{"formula": "Ag1 Al2 Zn1", "sg": "R-3m", "case": "(10-11) slab, Al termination above Ag and, on the other side, Zn termination above Al", "xc": "r2SCAN", "average surface energy [J m⁻²]": 0.88, "mean surface stress (fxx + fyy)/2 (tension positive) [N/m]": 1.4}
{"formula": "perovskite CaCrO3", "case": "(010) slab, O termination above Cr and, on the other side, CaO termination above O", "xc": "r2SCAN+U", "average surface energy [J m⁻²]": 1.27, "mean surface stress (fxx + fyy)/2 (tension positive) [N/m]": 1.7}
{"formula": "O12 Sc1 Y7", "sg": "C2/c", "case": "(001) slab, Y termination above Y2O6 and, on the other side, YO2 termination above YScO2", "xc": "r2SCAN", "average surface energy [J m⁻²]": 1.34, "energy of occupied surface states above the valence band maximum [eV]": 0.39, "lowest empty surface level below the bottom of the conduction band [eV]": 0.76, "mean surface stress (fxx + fyy)/2 (tension positive) [N/m]": 0.3}
{"formula": "Au2 Mg1 Sc1 Zn2", "sg": "P-3m1", "case": "(10-11) slab, Sc termination above Zn and, on the other side, Zn termination above Au", "xc": "r2SCAN", "average surface energy [J m⁻²]": 1.29, "mean surface stress (fxx + fyy)/2 (tension positive) [N/m]": 0.8}
{"formula": "Ga1 Ge1 H1 Sr1", "sg": "P3m1", "case": "(01-11) slab, Ga termination above Sr and, on the other side, H termination above Ge", "xc": "r2SCAN", "average surface energy [J m⁻²]": 0.98, "mean surface stress (fxx + fyy)/2 (tension positive) [N/m]": 0.4}
{"formula": "HfZrO4", "sg": "P-4m2", "case": "(102) surface, ending in half a plane of O over half a plane of O and Zr and, on the other side, ending in half a plane of O over half a plane of O and Hf", "xc": "r2SCAN", "average surface energy [J m⁻²]": 1.26, "energy of occupied surface states above the valence band maximum [eV]": 1.13, "mean surface stress (fxx + fyy)/2 (tension positive) [N/m]": 4.2}